{"compound": "Ag2BrI", "system": "two-dimensional structure, two layers, turned 180°, I over Ag", "method": "r2SCAN+D3(BJ)", "calculated VBM–CBM gap [eV]": 1.68}
{"compound": "IrSnS", "space_group": "P21/c", "method": "DFT-PBEsol", "calculated VBM–CBM gap [eV]": 0.64}
{"compound": "strontium calcium fluoride (SrCaF4)", "space_group": "P4/nmm, tetragonal", "system": "4 + 4 superlattice", "method": "DFT-HSE06", "calculated VBM–CBM gap [eV]": 8.96}
{"compound": "cesium silver copper telluride (Cs2AgCuTe2)", "space_group": "P-6m2, hexagonal", "method": "TPSSh", "calculated VBM–CBM gap [eV]": 1.18}